First-principles data

- (010) Cr₂NiB₂ surface in No. 71, d_slab = 10.8 Å: HSE work function 5.4 eV
- IrB, (112̄0) surface slab, t ≈ 14 Å, outermost Ir atoms replaced with Ni: r²SCAN work function 5.2 eV